Benchmark for Y3Ru4Ge13 (Pm-3n)

Debye temperature
- calculated, r²SCAN: 367 K
- experiment: 223 K (cubic Pm3n, single crystal, calorimetric)

Band gap
- calculated, r²SCAN: 0.00 eV
- experiment: 0 eV (cubic Pm3n, a metal, no gap)